(-111)-oriented monoclinic HfO2 after surface hydroxylation (2.3 × 10¹⁴ terminal and 2.3 × 10¹⁴ bridging OH groups/cm²), surface O atom (bonded to 3 Hf, and to Al of the adsorbate; 1.4 Å below the adsorbate-free surface's top heavy atom) beside intact adsorbed AlHMe2, coverage 0.76 × 10¹⁴ cm⁻² / r²SCAN on r²SCAN+rVV10 geometries (remark: a bond of the surface opens) / Bader charge of O (ground state): -1.44 e / Bader charge of O (with the core hole, counting its charge): -0.88 e